DFT results

Q: What does LAK on r2SCAN geometries give for an In atom (bonded to 5 O; 3.69 Å from the defect) at an O vacancy (charge +2; the missing O was bonded to 1 In and 2 Ga; nearest metals Ga at 1.9 Å, Ga at 2.2 Å, In at 2.7 Å, Ga at 3.2 Å and Zn at 3.5 Å) in low-density amorphous structure of InGaZnO$_{4}$ at 5.24 grams per cubic centimetre (remark: such values missed their lab check, which had only other elements; a learned potential made the glass)?
A: The ¹¹⁵In C_Q is 169 MHz.